formula; space group; method; remark; computed band gap Eg [eV]; experiment
HfSnO3; Pbam; r2SCAN; -; 2.8; -
monoclinic RbAuS₃; C2/c, No. 15; HSE06; -; 2.9; -
tetragonal AcNbO₄; I4₁/a, No. 88; GW (G0W0@r²SCAN); -; 6.7; -
monoclinic Cu₁₆Hg₇IrSi₈Te₂₄S₈; Cm, No. 8; r²SCAN+rVV10; -; 0.2; -
orthorhombic Bi₂O₂S; Pnnm, No. 58; HSE06; -; 1.6; -
monoclinic Pb₂O₃; P2₁/c, No. 14; HSE06; -; 2.1; -
trigonal Ca₂GdO₃; P3̄m1, No. 164; HSE06; -; 0.0; -
triclinic Dy₂Te₄SO₁₄; P1̄, No. 2; HSE06+D3; 4f levels left out; 4.9; -
cubic MgCl₂; Im3̄m, No. 229; r²SCAN+rVV10; -; 2.7; MgCl2 (R-3m): band gap = 9.2 eV
Lu7GaTa8O32; C2; r²SCANh; -; 5.6; -
rhombohedral CsScS₂; R3̄m, No. 166; HSE06; -; 2.6; -
cubic CaCd₃S₄; P4̄3m, No. 215; r²SCAN+rVV10; -; 2.1; -